Computed values

HSE run on Ca4Zn2N2BiSb (I4/mmm) (remark: doubtful: it includes the strain energy of another functional's geometry) finished: formation energy referenced to the P4/mmm phases of Ca₂ZnNSb and Ca₂ZnNBi = 0.961 meV atom⁻¹